First-principles data

1. amorphous SiO2 with 4.1 OH/nm², reaction O-[C6H15Si]* + HfCl4 → O-HfCl3* + [C6H15Si]Cl at a full inhibitor layer of (tert-butyl)(dimethylamino)dimethylsilane (bound by SiMe2(tBu)(NMe2) + H* → SiC6H15* + C2H7N; 2.1 per nm²), lateral cell area 1.45 nm², under 10 Pa of gas: transition-state theory on rev-vdW-DF2//r2SCAN+rVV10 (remark: not checked against measurements; one patch of a glass that a learned potential made; the slab has a lower form; with estimated vibrations) base-10 logarithm of the unimolecular rate constant from the adsorbed state in s⁻¹ at 250 °C -10.2
2. amorphous HfO2 with 6.7 OH per nm², reaction Hf(NMe2)4 → HfC8H24N4(H)* (in which the surface's O-H bond parts, with what it took from the surface in brackets; Hf(NMe2)4 = tetrakis(dimethylamido)hafnium) at a full inhibitor layer of octylphosphonic acid (bound by OctPO3H2 + OH* → PC8H17O3* + H* + H2O; 5.0 per nm²), 1.19 nm² cell, gas at 10 Pa: transition-state theory on HSE06-D3(BJ)//r2SCAN+rVV10 (remark: not checked against measurements; from a constrained structure, not a true saddle; one patch of a glass that a learned potential made; the reference layer relaxed to a lower form; with estimated vibrations) base-10 logarithm of the unimolecular rate constant from the adsorbed state in s⁻¹ at 250 °C -89.4
3. bare tungsten(110), reaction HfCl4 → HfCl3* + Cl* at a full inhibitor layer of (dimethylamino)dimethyl(3,3,3-trifluoropropyl)silane (bound by SiMe2(C2H4CF3)(NMe2) → SiC6H13NF3* + CH3*; 1.3 per nm²), less one molecule per cell,, lateral cell area 1.48 nm², under 10 Pa of gas: transition-state theory on rev-vdW-DF2//r2SCAN+rVV10 (remark: not checked against measurements; with estimated vibrations) base-10 logarithm of the unimolecular rate constant from the adsorbed state in s⁻¹ at 250 °C 10.8
4. bare copper(111), reaction [C6H5N]H* + AlEt3 → [C6H5N]AlEt2* + C2H6 (AlEt3 = triethylaluminium) at a full inhibitor layer of aniline (bound by aniline → C6H6N* + ½ H2; 5.4 per nm²), lateral cell area 1.48 nm², under 10 Pa of gas: transition-state theory on rev-vdW-DF2//r2SCAN+rVV10 (remark: not checked against measurements; a lower path may exist; from a constrained structure, not a true saddle; with estimated vibrations) base-10 logarithm of the unimolecular rate constant from the adsorbed state in s⁻¹ at 250 °C -38.8
5. clean TiN(100) surface, reaction [C8H17S]* + Mo(CO)6 → [C8H17S]Mo(CO)5* + CO at a full inhibitor layer of 1-octanethiol (bound by OctSH → C8H17S* + ½ H2; 5.6 per nm²), lateral cell area 1.78 nm², under 10 Pa of gas: transition-state theory on rev-vdW-DF2//r2SCAN+rVV10 (remark: not checked against measurements; from a constrained structure, not a true saddle; with estimated vibrations) base-10 logarithm of the unimolecular rate constant from the adsorbed state in s⁻¹ at 250 °C -83.0